Calculated properties

Calculations on tungsten (Im-3m) (stretched along [100] with all other stress components relaxed to a constant 8 GPa hydrostatic pressure, stress and strain in excess of their hydrostatic values) with DFT-r2SCAN (remark: not checked against measurements) yield an ideal tensile strength (first peak of the true stress) of 34.6 GPa and an engineering tensile strain at the peak stress of 15 %. With DFT-r2SCAN, we obtain for a perfect crystal of bcc Mo (pulled normal to (321) at 0 K with the lateral lattice held and no shear, in its smallest cell, which allows no slip) (remark: not checked against measurements) an ideal tensile strength (the highest normal stress) of 44.6 GPa. With DFT-PBEsol, we obtain for iridium (Fm-3m) (tensile loading in the [111] direction, uniaxial stress state) (remark: the same calculation in r2SCAN missed its lab check; in r2SCAN an instability sets in before the peak) an ideal tensile strength (first peak of the true stress) of 52.1 GPa. Calculations on carbon (Fd-3m) (stretched along [111] with all other stress components relaxed to a constant 4 GPa hydrostatic pressure, stress and strain in excess of their hydrostatic values) with HSE06 on r2SCAN geometries (remark: not checked against measurements) yield an ideal tensile strength (estimated at r2SCAN's peak strain) of 101.0 GPa.